First-principles data

KBaHgSb [F-43m], (110) surface, 11.6 Å film by r2SCAN+rVV10 => E_vac − E_CBM 2.0 eV
Cl3FRb2V [Immm], (100) slab, 4.2 Å film by GGA-PBEsol (remark: not the ground state) => E_vac − E_CBM 2.1 eV
Rb2O [R-3m], (11-20) surface, 4.2 Å film by HSE06 hybrid DFT (remark: doubtful: the cells may differ in a second way, such as a distortion that only some of them made, so their differences needn't come from the stated change) => E_vac − E_CBM 1.2 eV
Ag2B2SSe3 [C2], (100) slab, 4.5 Å film by r2SCAN meta-GGA => E_vac − E_CBM 4.3 eV
LiLuSTe [P3m1], (11-20) slab, 12.2 Å film by AM05 => E_vac − E_CBM 2.9 eV
GeSc4Te4 [C2/m], (110) slab, 7.6 Å film by HSE06 hybrid DFT => E_vac − E_CBM 3.9 eV
Bi2SeTe2 [P21/m], (010) slab, 6.5 Å film by HSE12s (remark: doubtful: the cell's symmetry or starting geometry may have kept it from a lower structure) => E_vac − E_CBM 4.5 eV
Pb2CdS3 [Imm2], (100) surface, 8.4 Å film by rev-vdW-DF2 => E_vac − E_CBM 3.8 eV
BaNiF4 [Cmc21], (010) surface, 7.2 Å film by GGA-PBEsol => E_vac − E_CBM 5.2 eV
Zn3S2Se [P3m1], (11-20) surface, 5.8 Å film by TPSS => E_vac − E_CBM 3.5 eV
InHBr [C2/m], (110) surface, 12.7 Å film by HSE06 hybrid DFT (remark: doubtful: the cells may differ in a second way, such as a distortion that only some of them made, so their differences needn't come from the stated change) => E_vac − E_CBM 2.9 eV
BaSn5Te6 [C2/m], (010) slab, 20.4 Å film by HSE06 hybrid DFT => E_vac − E_CBM 4.3 eV
PbSSeSn [R-3m], (10-10) slab, 3.6 Å film by r2SCAN meta-GGA => E_vac − E_CBM 3.8 eV
B3NPAs [Cm], (010) surface, 4.4 Å film by SG4 => E_vac − E_CBM 4.9 eV
Bi2In2Sb2Te9 [C2/m], sheet, 2 layers by SOGGA => E_vac − E_CBM 4.7 eV
AlNaSe2 [I-42d], (110) slab, 7.0 Å film by GGA-PBEsol => E_vac − E_CBM 2.9 eV